Simulation summary

Crystal, System, Theory, Remark, Energy of the defect at the boundary minus that of the same defect in bulk CoSi2 [eV]
diffusion of the Si self-interstitial along the coincidence interface of Si-terminated CoSi2(111) with Ti(0001), "matched at 7:12 surface cells, rotated by 10.9°, Ti strained by -2.2% and -2.2%", DFT (PBEsol), "the same calculation in r2SCAN missed its lab check; an idealized interface; may depend on the cell's width; metastable, as the host can rebuild around the defect; the defect probably lies lower away from the interface; not relaxed in its magnetic state; the defect's lowest form includes an antisite, and might come apart; the interface was relaxed in a higher electronic state", -1.22